Simulation summary

PBEsol run on magnesium- and silicon-codoped wurtzite Al0.75Sc0.25N, with 2.08% and 2.08% of cation sites occupied, respectively, fully relaxed, one Al34Sc12SiMgN48 SQS, uniform switching through the layered hexagonal (P6_3/mmc) structure (remark: not checked against measurements) finished: ΔE_sw (switching barrier) = 89.2 meV per formula unit, energy difference between the reversed and initial states at fixed dopant positions = 7.1 meV per formula unit, ½ΔP on switching, c-axis component = 116.4 μC cm⁻²
HSE06 on r2SCAN+rVV10 geometries run on Al0.67Sc0.33N in the wurtzite structure with 4.17% C and 4.17% O anion substitution, zero external stress, single Al32Sc16C2N44O2 SQS cell, lowest-lying free (unconstrained) switching path found, 48-f.u. cell (remark: not checked against measurements) finished: ΔE_sw (switching barrier) = 64.3 meV per formula unit
HSE06 on r2SCAN+rVV10 geometries run on polar orthorhombic (Pca21) HfO2 with Sr on 6.25% of the cation sites and compensating vacancies on 3.12% of the O sites, (111) film, +2% biaxial strain, one Hf30Sr2O62 SQS, lowest-barrier unconstrained switching path found, 32 f.u. (remark: not checked against measurements; the polar phase is strongly distorted; the saddle is unconfirmed) finished: ΔE_sw (switching barrier) = 32.1 meV per formula unit
r2SCAN+rVV10 run on polar orthorhombic (Pca21) Hf0.5Zr0.5O2 with Mg on 3.12% of the cation sites and compensating vacancies on 1.56% of the O sites, (001) film, +1% biaxial strain, one Zr16Hf15MgO63 SQS, lowest-barrier unconstrained switching path found, 32 f.u. (remark: not checked against measurements; the path passes a structure below both polar states; the saddle is unconfirmed) finished: ΔE_sw (switching barrier) = 22.1 meV per formula unit
HSE06 on r2SCAN+rVV10 geometries run on magnesium- and zirconium-codoped wurtzite AlN, with 8.33% and 8.33% of cation sites occupied, respectively, (0001) film, -3% biaxial strain, one Al40Mg4Zr4N48 SQS, lowest-barrier unconstrained switching path found, 48 f.u. (remark: not checked against measurements) finished: ΔE_sw (switching barrier) = 86.3 meV per formula unit
PBEsol run on polar orthorhombic (Pca21) HfO2 with Ti on 12.5% of the cation sites, (111) film at -2% biaxial strain, one quasi-random Hf28Ti4O64 cell, uniform polarization reversal with the polar and spacer layers swapping roles (remark: not checked against measurements) finished: ΔE_sw (switching barrier) = 53.0 meV per formula unit, energy difference between the reversed and initial states at fixed dopant positions = -0.9 meV per formula unit, ½ΔP on switching, c-axis component = 60.7 μC cm⁻²
HSE06 on r2SCAN+rVV10 geometries run on polar orthorhombic (Pca21) Hf0.5Zr0.5O2 with Sr on 3.12% of the cation sites and compensating vacancies on 1.56% of the O sites, (111) film, -2% biaxial strain, Zr16Hf15SrO63 SQS cell, homogeneous polarization switching with polar and spacer layers interchanged (remark: not checked against measurements) finished: ΔE_sw (switching barrier) = 38.3 meV per formula unit
r2SCAN run on magnesium- and molybdenum-codoped wurtzite GaN, with 12.5% and 4.17% of cation sites occupied, respectively, zero external stress, single Ga40Mg6Mo2N48 SQS cell, lowest-lying free (unconstrained) switching path found, 48-f.u. cell (remark: not checked against measurements) finished: ΔE_sw (switching barrier) = 96.1 meV per formula unit
HSE06 on r2SCAN+rVV10 geometries run on aluminum-doped wurtzite Zn0.67Mg0.33O (8.33% of the cation sites) with 4.17% compensating cation vacancies, fully relaxed, one Zn26Mg16Al4O48 SQS, uniform switching through the layered hexagonal (P6_3/mmc) structure (remark: not checked against measurements) finished: ΔE_sw (switching barrier) = 40.5 meV per formula unit
r2SCAN+rVV10 run on polar orthorhombic (Pca21) Hf0.5Zr0.5O2 with Be on 3.12% of the cation sites and compensating vacancies on 1.56% of the O sites, (001) layer under equibiaxial strain of -2%, one Zr16Hf15BeO63 special quasi-random cell, domain-wall-free polarization reversal through the tetragonal phase (remark: not checked against measurements) finished: ΔE_sw (switching barrier) = 43.6 meV per formula unit, energy difference between the reversed and initial states at fixed dopant positions = 17.1 meV per formula unit, ½ΔP on switching, c-axis component = 50.6 μC cm⁻²
HSE06 on r2SCAN+rVV10 geometries run on polar o-HfO2 co-doped with cation-site La (6.25%) and anion-site H (3.12%), 0 GPa, one Hf30La2O62H2 quasirandom supercell, spatially uniform +P to −P switching, cross-plane oxygen motion through Pbcm (remark: not checked against measurements) finished: ΔE_sw (switching barrier) = 181.8 meV per formula unit
r2SCAN run on magnesium- and molybdenum-codoped wurtzite GaN, with 25% and 8.33% of cation sites occupied, respectively, fully relaxed, one Ga32Mg12Mo4N48 SQS, uniform switching through the layered hexagonal (P6_3/mmc) structure (remark: not checked against measurements; an electronic state is unsure; a structure has almost no gap, so the k-mesh may be too coarse) finished: ΔE_sw (switching barrier) = 265.2 meV per formula unit, energy difference between the reversed and initial states at fixed dopant positions = 18.1 meV per formula unit
HSE06 on r2SCAN+rVV10 geometries run on wz-GaN with a cation-site In concentration of 16.7%, (0001) film, -3% biaxial strain, one Ga40In8N48 SQS, lowest-barrier unconstrained switching path found, 48 f.u. (remark: not checked against measurements) finished: ΔE_sw (switching barrier) = 124.4 meV per formula unit
HSE06 on r2SCAN+rVV10 geometries run on polar o-ZrO2 co-doped with cation-site Al (3.12%) and anion-site Cl (1.56%), 0 GPa, one Zr31AlO63Cl quasirandom supercell, spatially uniform +P to −P switching, cross-plane oxygen motion through Pbcm (remark: not checked against measurements) finished: ΔE_sw (switching barrier) = 160.5 meV per formula unit
PBEsol run on O-deficient orthorhombic Pca2_1 ZrO2 with uncompensated vacancies on 1.56% of the O sites, (111) thin film, ε_biaxial = +2%, Zr32O63 supercell, coherent switching by interchange of the polar and spacer layers (remark: not checked against measurements) finished: ΔE_sw (switching barrier) = 30.4 meV per formula unit, energy difference between the reversed and initial states at fixed dopant positions = 7.7 meV per formula unit, ½ΔP on switching, c-axis component = 49.4 μC cm⁻²
PBEsol run on polar orthorhombic (Pca21) Hf0.5Zr0.5O2 with Y on 3.12% of the cation sites and F on 1.56% of the anion sites, stress-free, one quasi-random Zr16Hf15YO63F cell, uniform polarization reversal through the tetragonal structure (remark: not checked against measurements) finished: ΔE_sw (switching barrier) = 57.3 meV per formula unit, energy difference between the reversed and initial states at fixed dopant positions = 4.0 meV per formula unit, ½ΔP on switching, c-axis component = 52.6 μC cm⁻²
r2SCAN run on beryllium- and germanium-codoped wurtzite GaN, with 25% and 25% of cation sites occupied, respectively, zero external stress, single Ga24Be12Ge12N48 SQS cell, lowest-lying free (unconstrained) switching path found, 48-f.u. cell (remark: not checked against measurements) finished: ΔE_sw (switching barrier) = 96.5 meV per formula unit
LDA run on polar orthorhombic (Pca21) ZrO2 with Mg on 3.12% of the cation sites and Nb on 6.25% of the cation sites, 0 GPa, one Zr29Nb2MgO64 quasirandom supercell, spatially uniform +P to −P switching, cross-plane oxygen motion through Pbcm (remark: not checked against measurements) finished: ΔE_sw (switching barrier) = 125.4 meV per formula unit, energy difference between the reversed and initial states at fixed dopant positions = -1.2 meV per formula unit, ½ΔP on switching, c-axis component = 66.7 μC cm⁻²
r2SCAN run on polar orthorhombic (Pca21) HfO2 with Pr on 6.25% of the cation sites and compensating vacancies on 1.56% of the O sites, stress-free, one quasi-random Hf30Pr2O63 cell, uniform polarization reversal with the polar and spacer layers swapping roles (remark: not checked against measurements; another path to the same state is lower) finished: ΔE_sw (switching barrier) = 61.9 meV per formula unit
LDA run on sodium- and indium-codoped wurtzite ZnO, with 8.33% and 8.33% of cation sites occupied, respectively, zero external stress, single Zn40Na4In4O48 SQS cell, lowest-lying free (unconstrained) switching path found, 48-f.u. cell (remark: not checked against measurements) finished: ΔE_sw (switching barrier) = 56.2 meV per formula unit
HSE06 on r2SCAN+rVV10 geometries run on polar orthorhombic (Pca21) ZrO2 with Ba on 3.12% of the cation sites and W on 3.12% of the cation sites, 0 GPa, one Zr30BaWO64 quasirandom supercell, spatially uniform +P to −P switching, cross-plane oxygen motion through Pbcm (remark: not checked against measurements) finished: ΔE_sw (switching barrier) = 149.4 meV per formula unit
r2SCAN run on wurtzite-structure AlN alloyed with Y at 16.7% cation-site occupancy, Y atoms filling entire columns along c, Al40Y8N48 cell at zero stress, uniform ferroelectric switching through the h-BN-like structure (remark: not checked against measurements) finished: ΔE_sw (switching barrier) = 311.3 meV per formula unit, energy difference between the reversed and initial states at fixed dopant positions = -0.1 meV per formula unit
r2SCAN+rVV10 run on beryllium- and hafnium-codoped wurtzite AlN, with 25% and 25% of cation sites occupied, respectively, fully relaxed, one Al24Be12Hf12N48 SQS, uniform switching through the layered hexagonal (P6_3/mmc) structure (remark: not checked against measurements) finished: ΔE_sw (switching barrier) = 142.5 meV per formula unit, energy difference between the reversed and initial states at fixed dopant positions = 10.9 meV per formula unit, ½ΔP on switching, c-axis component = 105.5 μC cm⁻²
LDA run on polar orthorhombic Pca21 phase of HfO2 with sulfur on 6.25% of the anion sites, zero stress, Hf32O60S4 supercell, lowest-energy unconstrained polarization switching path found for 32 formula units (remark: not checked against measurements) finished: ΔE_sw (switching barrier) = 30.0 meV per formula unit